DFT results

Compound  Symmetry  Theory  Theoretical band-gap energy [eV]
Co2Ag3Ir3  No. 38  HSE03  0.00